{"compound": "YRh₃B₂", "space_group": "P6/mmm", "method": "r2SCAN+rVV10", "modulus of rigidity (G) [GPa]": 117, "modulus of elasticity in tension [GPa]": 301}